Simulation summary

BaNiSn in P213, no. 198 by optB86b-vdW → N(E) within ~0.4 eV of EF 0.458 states/eV per atom
RuCo2PtAl4 in R-3m, no. 166, (11-20)-oriented surface, 4.1-Å-thick slab by DFT-HSE06 (remark: doubtful) → workfunction 4.6 eV
TiMo3Te8 in Cm, no. 8, tellurium-site iodine (site 1 of 4), on 1 of 16 sublattice sites by r2SCAN+rVV10 → N(E) within ~0.4 eV of EF 0.345 states/eV per atom
SrTeO4 in P2/c by TPSS → direction-averaged hole mass mh (harmonic mean) 2.595 m0